Calculated properties

Al-terminated L12 Al3Sc(110) with a flat, clean surface, primitive 2D unit cell of the surface; r2SCAN + Boltzmann transport (remark: this method missed its lab check on pure metals); diffuseness 1 - p of electron scattering (share of drift momentum lost, 0 if specular) 0.140; added resistivity times thickness per surface of a thick film (averaged over current directions) 3.45 μΩ cm nm; added resistivity times thickness per surface of a thick film (current along [001]) 4.03 μΩ cm nm; added resistivity times thickness per surface of a thick film (current along [1-10]) 2.87 μΩ cm nm; diffuseness 1 - p of electron scattering (share of drift momentum lost, 0 if specular) (before relaxation) 0.159; added resistivity times thickness per surface of a thick film (if it were fully diffuse) 24.74 μΩ cm nm
Si-terminated MnP-type NiSi(001) roughened by 0.5 monolayer of its own atoms on random lattice sites, mean (n = 2), as-cut d_12 = 0.59 Å from top layer to next (Ni) layer, surface cell A = 103 Å²; LAK + Boltzmann transport (remark: the same calculation in r2SCAN missed its lab check on pure metals; the bare face reconstructs in this cell); diffuseness 1 - p of electron scattering (share of drift momentum lost, 0 if specular) 0.629; added resistivity times thickness per surface of a thick film (averaged over current directions) 11.28 μΩ cm nm; added resistivity times thickness per surface of a thick film (current along [010]) 15.95 μΩ cm nm; added resistivity times thickness per surface of a thick film (current along [100]) 6.66 μΩ cm nm
F-covered hcp Ru(10-10), coverage of one F atom per surface cell, cleaved so that the top layer lies 0.78 Å above the next layer, surface cell of 92 Å²; PBEsol + Boltzmann transport (remark: the same calculation in r2SCAN missed its lab check); diffuseness 1 - p of electron scattering (share of drift momentum lost, 0 if specular) 0.593; added resistivity times thickness per surface of a thick film (averaged over current directions) 4.02 μΩ cm nm; added resistivity times thickness per surface of a thick film (current along [1-210]) 4.91 μΩ cm nm; added resistivity times thickness per surface of a thick film (current along [0001]) 3.13 μΩ cm nm; diffuse-scattering cross-section per defect 13.8 Å²; rise in resistivity times thickness over the clean surface's, scaled to one defect per nm² 0.93 μΩ cm nm
tantalum adsorption system on fcc rhodium (111) with one adsorbed atom per cell, lateral cell area of 100 Å²; PBEsol + Boltzmann transport (remark: the same calculation in r2SCAN missed its lab check); diffuseness 1 - p of electron scattering (share of drift momentum lost, 0 if specular) 0.790; added resistivity times thickness per surface of a thick film 4.13 μΩ cm nm; diffuse-scattering cross-section per defect 16.8 Å²; rise in resistivity times thickness over the clean surface's, scaled to one defect per nm² 0.88 μΩ cm nm
fcc Ir(221) with a flat, clean surface, primitive surface cell; PBEsol + Boltzmann transport (remark: the same calculation in r2SCAN missed its lab check); diffuseness 1 - p of electron scattering (share of drift momentum lost, 0 if specular) 0.729; added resistivity times thickness per surface of a thick film (averaged over current directions) 4.68 μΩ cm nm; added resistivity times thickness per surface of a thick film (current along [1-10]) 3.54 μΩ cm nm; added resistivity times thickness per surface of a thick film (current along [11-4]) 5.81 μΩ cm nm; diffuseness 1 - p of electron scattering (share of drift momentum lost, 0 if specular) (before relaxation) 0.707; added resistivity times thickness per surface of a thick film (if it were fully diffuse) 6.41 μΩ cm nm
Si-terminated fluorite CoSi2(111) with 8.2 H atoms per nm², deposited at random and annealed, mean of 2 samples, cut with its top layer 0.77 Å above the next (Co) layer, 147 Å² surface cell; LAK + Boltzmann transport (remark: the same calculation in r2SCAN missed its lab check on pure metals); diffuseness 1 - p of electron scattering (share of drift momentum lost, 0 if specular) 0.557; added resistivity times thickness per surface of a thick film 10.62 μΩ cm nm
IrAl (110) face, CsCl-type, carrying 7.9 deposited fluorine atoms per square nanometre, put down at random and annealed, ensemble average over 2 supercells, each 101 Å² in surface area; PBEsol+SOC + Boltzmann transport (remark: the same calculation in r2SCAN missed its lab check on pure metals; a wider cell would probably scatter more); diffuseness 1 - p of electron scattering (share of drift momentum lost, 0 if specular) 0.437; added resistivity times thickness per surface of a thick film (averaged over current directions) 18.95 μΩ cm nm; added resistivity times thickness per surface of a thick film (current along [001]) 15.72 μΩ cm nm; added resistivity times thickness per surface of a thick film (current along [1-10]) 22.07 μΩ cm nm
D019 Al3Y(0001) roughened by a half-monolayer strip of its own atoms between two straight steps, neighbouring steps ca. 10.9 Å apart, surface area 137 Å² per cell; r2SCAN + Boltzmann transport (remark: this method missed its lab check on pure metals); diffuseness 1 - p of electron scattering (share of drift momentum lost, 0 if specular) 0.600; added resistivity times thickness per surface of a thick film (averaged over current directions) 35.98 μΩ cm nm; added resistivity times thickness per surface of a thick film (current along [11-20], parallel to the steps) 34.24 μΩ cm nm; added resistivity times thickness per surface of a thick film (current along [1-100], across the steps) 37.62 μΩ cm nm
bcc W(100) with 8.1 × 10¹⁴ atoms/cm² of randomly deposited O after a post-deposition anneal, ensemble average over 2 supercells, each 161 Å² in surface area; LAK + Boltzmann transport (remark: the same calculation in r2SCAN missed its lab check; the bare face reconstructs in this cell); diffuseness 1 - p of electron scattering (share of drift momentum lost, 0 if specular) 0.821; added resistivity times thickness per surface of a thick film 18.82 μΩ cm nm
clean, flat face-centered cubic Cu(221) surface, primitive 2D unit cell of the surface; LAK + Boltzmann transport (remark: the same calculation in r2SCAN missed its lab check); diffuseness 1 - p of electron scattering (share of drift momentum lost, 0 if specular) 0.327; added resistivity times thickness per surface of a thick film (averaged over current directions) 4.03 μΩ cm nm; added resistivity times thickness per surface of a thick film (current along [1-10]) 1.71 μΩ cm nm; added resistivity times thickness per surface of a thick film (current along [11-4]) 6.35 μΩ cm nm; diffuseness 1 - p of electron scattering (share of drift momentum lost, 0 if specular) (before relaxation) 0.325; added resistivity times thickness per surface of a thick film (if it were fully diffuse) 12.33 μΩ cm nm
P21/m AuAl(010) with one adsorbed H atom per cell, 160 Å² surface cell, cell with β = 92°; r2SCAN + Boltzmann transport (remark: this method missed its lab check on pure metals; a wider cell would probably scatter more); diffuseness 1 - p of electron scattering (share of drift momentum lost, 0 if specular) 0.319; added resistivity times thickness per surface of a thick film (averaged over current directions) 6.53 μΩ cm nm; added resistivity times thickness per surface of a thick film (current along [100]) 9.01 μΩ cm nm; added resistivity times thickness per surface of a thick film (current perpendicular to [100]) 4.04 μΩ cm nm; diffuse-scattering cross-section per defect 13.8 Å²; rise in resistivity times thickness over the clean surface's, scaled to one defect per nm² 2.82 μΩ cm nm
Al-terminated CsCl-type NiAl(100) roughened by a compact island of about half a monolayer of its own atoms, lateral cell area of 131 Å²; PBEsol + Boltzmann transport (remark: the same calculation in r2SCAN missed its lab check on pure metals); diffuseness 1 - p of electron scattering (share of drift momentum lost, 0 if specular) 0.826; added resistivity times thickness per surface of a thick film 9.47 μΩ cm nm